Simulation summary

HSE06 ΔSCF on r²SCAN geometries gives an In atom (neighbours O at 2.11, 2.20, 2.20 and 2.23 Å; H at 1.80 Å; nearest metal In at 3.14 Å; 1.8 Å from the defect) at an O vacancy holding one H (charge +1; as H on metal; the missing O was bonded to 3 In and 1 Zn; nearest metals In at 2.3 Å, In at 2.4 Å, In at 2.4 Å, Zn at 2.7 Å and In at 2.9 Å) in amorphous In-Zn-O with In:Zn = 2:1 (remark: not checked against measurements; a learned potential made the glass; the structure isn't a minimum in HSE06; includes a lasting rearrangement of the glass; without the cell's charged background, about 0.2 eV higher per unit of positive charge) an In 3d chemical shift in binding energy, referenced to the average of all In sites in the defect-free film of 0.13 eV.
LAK ΔSCF on r²SCAN geometries predicts that an In atom (neighbours O at 2.11, 2.17, 2.23, 2.27 and 2.35 Å; H at 1.85 Å; nearest metal Ga at 3.06 Å; 1.85 Å from the defect) at interstitial H (charge -1; as H on metal; nearest metals In at 1.8 Å, In at 2.0 Å, Ga at 2.7 Å, Ga at 2.9 Å and Ga at 3.0 Å) in amorphous In-Ga oxide (In:Ga = 1:2) (remark: not checked against measurements; a learned potential made the glass; usually not the lowest form at this charge; without the cell's charged background, about 0.2 eV higher per unit of positive charge) has an In 3d chemical shift in binding energy, referenced to the average of all In sites in the defect-free film of -0.33 eV.
r²SCAN ΔSCF predicts that an In atom (neighbours O at 1.99, 2.02, 2.07 and 2.08 Å; nearest metal In at 3.25 Å; 2.17 Å from the defect) at an O vacancy (charge +2; the missing O was bonded to 3 In; nearest metals In at 1.9 Å, In at 2.0 Å, In at 2.2 Å, In at 3.7 Å and In at 3.9 Å) in amorphous In-Zn-O with In:Zn = 5:1 (remark: not checked against measurements; a learned potential made the glass; without the cell's charged background, about 0.2 eV higher per unit of positive charge) has an In 3d chemical shift in binding energy, referenced to the average of all In sites in the defect-free film of 0.44 eV.